When an O atom (bonded to 2 In and 2 Ga; 3.94 Å from the defect) at an O vacancy holding one H (charge -1; as H on metal; the missing O was bonded to 1 In and 2 Zn; nearest metals Zn at 1.2 Å, In at 1.9 Å, Zn at 2.1 Å, Ga at 3.1 Å and Zn at 3.7 Å) in amorphous InGaZnO4 of low density (5.53 g/cm³) is calculated with r2SCAN (remark: not checked against measurements; a learned potential made the glass; metals trap two of the electrons, and in HSE06 such forms are almost never as stable as charge +1; includes a lasting rearrangement of the glass; without the cell's charged background, about 0.2 eV higher per unit of positive charge; with the core hole its sign may differ), the initial-state O 1s core-level binding energy shift relative to the O average in the defect-free film is 0.71 eV and the initial-state oxygen 1s core-electron binding energy minus that of the same atom without the defect is 0.19 eV.